Simulation summary

Calculations on the (101) surface plane of copper zinc aluminum selenide (CuZn<sub>2</sub>AlSe<sub>4</sub>) [#121] with r²SCAN yield a surface energy of 0.51 J/m2.
Calculations on the (111) surface plane of C15 MgZn<sub>2</sub> with r²SCAN yield a surface energy of 0.96 J/m2.
Calculations on the (112) surface plane of lanthanum zinc oxide (La<sub>4</sub>Zn<sub>2</sub>O) [#139] with r²SCAN yield a surface energy of 0.90 J/m2.
Calculations on the (11-23) surface of Li3LuO3 [R-3] with r²SCAN yield a surface energy of 0.82 J/m2.
With r²SCAN, we obtain for the (001) surface plane of Ba-Au-Al compound BaAu<sub>4</sub>Al<sub>4</sub> [#87] a surface energy of 0.93 J/m2.
Calculations on the (110) surface plane of tetraphosphorus trisulfide [#62] with r²SCAN+rVV10 yield a surface energy of 0.15 J/m2.
Calculations on the (100) surface plane of praseodymium rhodium germanide (PrRhGe<sub>3</sub>) [#107] with r²SCAN yield a surface energy of 1.01 J/m2.
Calculations on the (10-1) surface plane of Li<sub>4</sub>FeSbO<sub>6</sub> [#5] with r²SCAN+U yield a surface energy of 0.95 J/m2.
With r²SCAN, we obtain for the (310) surface of Si7C [P-43m] a surface energy of 1.27 J/m2.
With r²SCAN, we obtain for the (107) surface plane of Ba-Ca compound Ba<sub>3</sub>Ca<sub>4</sub> [#139] a surface energy of 0.41 J/m2.
Calculations on the (10-11) surface plane of NiAs-type manganese monoarsenide with r²SCAN yield a surface energy of 0.94 J/m2.
Calculations on the (111) surface plane of full-Heusler Sr<sub>2</sub>AuBi with r²SCAN+rVV10 yield a surface energy of 0.63 J/m2.
Calculations on the (10-10) surface plane of Co-Ni compound Co<sub>7</sub>Ni<sub>2</sub> [#162] with r²SCAN yield a surface energy of 2.59 J/m2.
With r²SCAN, we obtain for the (010) surface of Ba3Ga4O9 [P-1] a surface energy of 0.92 J/m2.
Calculations on the (131) surface plane of Ca<sub>3</sub>Te<sub>2</sub>S [#15] with r²SCAN+rVV10 yield a surface energy of 0.46 J/m2.
Calculations on the (21-31) surface of K3SbSe4 [R3c] with r²SCAN yield a surface energy of 0.25 J/m2.
Calculations on the (10-17) surface of Ba3La4O9 [R3] with r²SCAN yield a surface energy of 0.75 J/m2.
With r²SCAN, we obtain for the (10-12) surface plane of V-Mn-Ga compound V<sub>2</sub>Mn<sub>3</sub>Ga [#164] a surface energy of 1.92 J/m2.
With PBEsol, we obtain for the (20-21) surface plane of titanium chromium carbide (TiCrC<sub>2</sub>) [#194] (spin polarisation off) a surface energy of 2.90 J/m2.
With r²SCAN, we obtain for the (201) surface plane of yttrium gold silicide (Y<sub>5</sub>Au<sub>2</sub>Si<sub>2</sub>) [#64] a surface energy of 1.20 J/m2.
With r²SCAN, we obtain for the (103) surface of PaRhAl5 [P4/mmm] a surface energy of 1.71 J/m2.
With r²SCAN+rVV10, we obtain for the (010) surface plane of scandium oxide (Sc<sub>4</sub>O) [#64] a surface energy of 1.45 J/m2.
With r²SCAN, we obtain for the (011) surface plane of parsonsite (Pb<sub>2</sub>UO<sub>2</sub>(PO<sub>4</sub>)<sub>2</sub>) a surface energy of 0.40 J/m2.
With r²SCAN+rVV10, we obtain for the (10-13) surface of SrZn2Sb2 [P-3m1] a surface energy of 0.61 J/m2.
Calculations on the (110) surface plane of Hf<sub>3</sub>O<sub>3</sub>N<sub>2</sub> [#63] with r²SCAN+rVV10 yield a surface energy of 1.39 J/m2.
With r²SCAN, we obtain for the (311) surface plane of spinel CuTi<sub>2</sub>S<sub>4</sub> a surface energy of 0.68 J/m2.
With r²SCAN, we obtain for the (111) surface of Ca3SnTe4 [P4/mmm] a surface energy of 0.36 J/m2.
Calculations on the (111) surface plane of CaGeN [#129] with r²SCAN yield a surface energy of 0.71 J/m2.
Calculations on the (211) surface plane of pentaniobium trisilicide [#140] with r²SCAN yield a surface energy of 2.45 J/m2.
Calculations on the (301) surface plane of Dy<sub>2</sub>TeSe<sub>2</sub> [#62] with r²SCAN+rVV10 yield a surface energy of 0.75 J/m2.
With r²SCAN, we obtain for the (201) surface plane of hafnium titanium carbide (HfTi<sub>3</sub>C<sub>4</sub>) [#65] a surface energy of 1.76 J/m2.
With r²SCAN, we obtain for the (31-1) surface of Mg2NiTa2O8 [C2/c] a surface energy of 1.28 J/m2.